| Crystal | Symmetry | Method | Computed VBM–CBM gap [eV] |
|---|---|---|---|
| C3H5NTe2 | P-1, no. 2 | r2SCAN+rVV10 | 2.09 |